Computed values

We ran PET-OMat-S (machine-learned potential) on LaFe<sub>3</sub>Si<sub>2</sub> (space group P6/mmm, No. 191) (remark: not the ground state; without LO-TO splitting) and found that its maximum zone-center phonon frequency (no LO-TO splitting) is 413 1/cm.
We ran MACE-MPA-0 (machine-learned potential) on TaNb<sub>5</sub>N<sub>6</sub> (space group P-6m2, No. 187) (+2.4% biaxial strain in (0001), no Poisson relaxation) and found that its E<sub>strained</sub> − E<sub>unstrained</sub> is 29.66 meV per atom and its ⟨σ<sub>∥</sub>⟩ (tension positive) is 17.45 GPa.
We ran r2SCAN+D3(BJ) on Nb4S5Se3 (space group P3m1) (+2% biaxial strain in the (0001) plane) and found that its a is 3.444 Å, its unit cell dimension c is 24.70 Å, its density is 5.031 g/cm^3, its nearest-neighbor distance averaged over all atoms is 2.529 Å, its smallest first-neighbour distance of niobium is 2.479 Å and its first-shell Nb bond distance (max.) is 2.614 Å.
When NiCu<sub>2</sub>Al<sub>3</sub> (space group P4/mmm, No. 123) is calculated with PBEsol, the cell volume per atom is 12.5 Å³ per atom.
We ran SevenNet-0 (machine-learned potential) on CoNiGeSi (space group Pm, No. 6) and found that its cell volume per atom is 12.7 Å³ per atom.
We ran PET-MAD-S 1.6 (machine-learned potential) on Sn<sub>7</sub>Si<sub>5</sub> (space group C2, No. 5) and found that its ΔH<sub>f</sub> is 0.14 eV per atom.
When ordered AlP<sub>0.75</sub>As<sub>0.25</sub> (space group Cm, No. 8) is calculated with GFN1-xTB (tight binding), the cell volume per atom is 21.4 Å³ per atom.
We ran PW91 on yttrium nitride (YN) (space group Fm-3m, No. 225) (at the lattice parameters of ScN) (remark: doubtful) and found that its mean density of states in a window of roughly ±0.2 eV centred on E<sub>F</sub> is 0.044 states/eV per atom.
We ran MACE-MPA-0 (machine-learned potential) on RuCoAl<sub>2</sub> (space group Fm-3m, No. 225) and found that its longitudinal wave velocity of the polycrystalline aggregate is 7.232 km/s, its polycrystalline transverse sound velocity is 4.201 km/s and its Debye temperature Θ<sub>D</sub> from the average sound velocity is 596.2 K.
We ran PBE+D3(BJ) on ordered In<sub>0.5</sub>Ga<sub>0.25</sub>Al<sub>0.25</sub>N (space group Cm, No. 8) and found that its calculated direct gap E<sub>g</sub>,dir is 0.773 eV.
When RuNi<sub>2</sub>Si<sub>6</sub> (space group P-3m1, No. 164) (applied [11-20]–[1-100] shear of +3%) is calculated with PBE, the mean density of states in a window of roughly ±0.2 eV centred on E<sub>F</sub> is 0.263 states/eV per atom, the E<sub>strained</sub> − E<sub>unstrained</sub> is 1.811 meV per atom and the shear stress τ is 1.393 GPa.
We ran LDA on ZrAl5C6 (space group C2/m) and found that its mean density of states in a window of roughly ±0.4 eV centred on E<sub>F</sub> is 0.523 states/eV per atom.
When NaGaTe2 (space group I-42d) is calculated with r2SCAN, the effective mass of electrons is 0.25 m₀.
We ran mBJ on Cd3Mg4O7 (space group Imm2) (+1% uniaxial strain along [010]) and found that its calculated direct gap E<sub>g</sub>,dir is 2.970 eV.
We ran PBEsol on a sheet of SnSe and found that its calculated direct gap E<sub>g</sub>,dir is 0.712 eV.
We ran PBEsol on GaAl2Sb3 (space group I-4m2) (+1% uniaxial strain along [001], other dimensions held) (remark: without LO-TO splitting) and found that its maximum zone-center phonon frequency (no LO-TO splitting) is 331 1/cm.